Simulation summary

LDA predicts that ordered Ga0.5Al0.5Sb0.625As0.375 (P3m1, trigonal) (remark: doubtful: it includes the strain energy of another functional's geometry) has a heat of formation of -0.2 eV/atom.